{"compound": "amorphous SiO2 with 4.1 OH/nm²", "system": "reaction [C4H12NSi]* + Mo(cht)(CO)3 → [C4H12NSi]Mo(cht)(CO)2* + CO (Mo(cht)(CO)3 = tricarbonyl(cycloheptatriene)molybdenum) at a full inhibitor layer of bis(dimethylamino)dimethylsilane (bound by SiMe2(NMe2)2 + H* → SiC4H12N* + C2H7N; 2.1 per nm²), supercell area 1.45 nm², p_gas = 10 Pa", "method": "transition-state theory on HSE06-D3(BJ)//r2SCAN+rVV10", "remark": "not checked against measurements; from a constrained structure, not a true saddle; one patch of a glass that a learned potential made; the reference layer relaxed to a lower form; the slab has a lower form; with estimated vibrations", "E_a(from adsorbed state, 250 °C) in the Arrhenius rate law [eV]": 1.56, "log10 of the forward rate constant from the adsorbed state (s⁻¹) at 250 °C": -2.4, "decadic logarithm of the reverse reaction rate constant, k in s⁻¹, at 250 °C": 9.8, "decadic logarithm of the reaction probability per incident molecule at 250 °C": -12.9}